{"formula": "Zr3NiRh2Zn3", "sg": "P-62m", "xc": "r²SCAN", "reflectance at 450 nm [%]": 57, "reflectance at 550 nm [%]": 60, "reflectance at 633 nm [%]": 55, "reflectance at 650 nm [%]": 54}